Simulation summary

With DFT-PBEsol, we obtain for Mo solute at the Σ7(321)[-111] STGB of fcc Ir (areal solute density 1/0.83 nm⁻²) (remark: the same calculation in r2SCAN missed its lab check) a solute segregation energy to the lowest-energy site from a substitutional site in bulk Ir (negative if bound) of -0.01 eV.